First-principles data

a mean-field microkinetic model on optB88-vdW//rev-vdW-DF2 (worse than guessing on published processes) gives thermal ALD of NiSi$_{2}$ on Si-terminated NiSi$_{2}$(111) using NiCp2 followed by SiH$_{3}$Cl (doses: 10 Pa for 2 s then 100 Pa for 10 s, with 5 s purges) (remark: this model missed its lab check; growth from the precursor alone may be false; the model has no sink for the precursor's carbon, so any that stays limits growth; some by-products' volatility is assumed; saturation is unsure, as dense layers rebuild the surface; no growth of NiSi2, with solid C favoured; that may be false, as this functional puts deposition too far uphill; not yet steady) a net Ni growth per cycle at 200 °C of 0.056 atoms/nm² and a net Si growth per cycle at 200 °C of 0.019 atoms/nm². a mean-field microkinetic model on rev-vdW-DF2 (worse than guessing on published processes) predicts that thermal ALD of Ni2Si on Ni-terminated δ-Ni2Si(100) (axes b < a < c) from Ni(Me-amd)2, then Si3H8 (doses: 10 Pa for 2 s then 100 Pa for 10 s, with 5 s purges, Me-amd: N,N'-dimethylacetamidinate) (remark: this model missed its lab check; growth from the precursor alone may be false; the precursor already loosens a ligand as it lands; the model has no sink for the precursor's carbon, so any that stays limits growth; saturation is unsure, as dense layers rebuild the surface; by-products leave only because the model's crowding weakens their binding; unlimited, CVD-like growth from an endless supply of gas, off the film's composition, with solid C favoured) has a net Ni growth per cycle at 100 °C of 560 atoms/nm², a net Si growth per cycle at 100 °C of 1100 atoms/nm², a net Ni growth per cycle at 200 °C of 160000 atoms/nm², a net Si growth per cycle at 200 °C of 310000 atoms/nm², a net Ni growth per cycle at 300 °C of 140000 atoms/nm² and a net Si growth per cycle at 300 °C of 290000 atoms/nm². a mean-field microkinetic model on rev-vdW-DF2 (worse than guessing on published processes) predicts that the Ni(acac)2/SiH$_{2}$I$_{2}$ thermal ALD process for NiSi on NiSi(111) with mixed Ni/Si termination (doses: 10 Pa for 2 s then 100 Pa for 10 s, with 5 s purges, acac: acetylacetonate) (remark: this model missed its lab check; growth from the precursor alone may be false; the model has no sink for the precursor's carbon, so any that stays limits growth; some by-products' volatility is assumed; saturation is unsure, as dense layers rebuild the surface; no growth of NiSi, with solid SiO2 favoured; that may be false, as this functional puts deposition too far uphill; not yet steady) has a net Ni growth per cycle at 100 °C of 0.00 atoms/nm², a net Si growth per cycle at 100 °C of 0.034 atoms/nm², a net Ni growth per cycle at 200 °C of 0.00 atoms/nm², a net Si growth per cycle at 200 °C of 0.00 atoms/nm², a net Ni growth per cycle at 300 °C of 0.00 atoms/nm² and a net Si growth per cycle at 300 °C of 0.0066 atoms/nm².